Within r2SCAN, an unsupported (110) film with a thickness of 3.1 nm, made of AlSc (Pm-3m, no. 221) (13 atomic layers, 300 K, current along [001]) (remark: not checked against measurements) is found to have a conductance per unit width in the ballistic limit (Fermi energy shifted by -0.2 eV) of 15.0 G₀/nm, a conductance per unit width in the ballistic limit (Fermi energy shifted by -0.1 eV) of 14.8 G₀/nm, a conductance per unit width in the ballistic limit (Fermi energy shifted by +0.1 eV) of 15.6 G₀/nm and a conductance per unit width in the ballistic limit (Fermi energy shifted by +0.2 eV) of 15.9 G₀/nm.
Within r2SCAN, a free-standing 0.84 nm thick (100) film of PdSi (Pnma) (12 atomic layers, both faces Si-terminated and cut 0.97 Å above the next Pd layer, 300 K, current along [010]) (remark: not checked against measurements) is found to have a width-normalised Sharvin conductance G_Sh/W of 4.93 G₀/nm, a ballistic conductance per unit cross-sectional area of 0.456 ×10¹⁵ S/m², a bulk-normalized ballistic conductance per area of 0.927 and a σ/σ_bulk in the constant relaxation time approximation with τ = τ_bulk of 0.735.
Within r2SCAN, an unsupported (11-20) film with a thickness of 0.68 nm, made of Ru (P63/mmc, no. 194) (5 atomic layers, with 5 H atoms/nm² adsorbed in an ordered layer on the top face, 300 K, current along [1-100]) (remark: not checked against measurements; magnetic here, unlike the bulk, perhaps spuriously; functionals differ widely on its moments) is found to have a width-normalised Sharvin conductance G_Sh/W of 5.83 G₀/nm, a ballistic conductance per unit cross-sectional area of 0.667 ×10¹⁵ S/m², a bulk-normalized ballistic conductance per area of 0.474, a σ/σ_bulk in the constant relaxation time approximation with τ = τ_bulk of 0.143, a G↑/(G↑ + G↓) in the ballistic limit (↑ = majority spin) of 46 % and a ballistic conductance relative to the clean film along the same crystal direction of 0.961.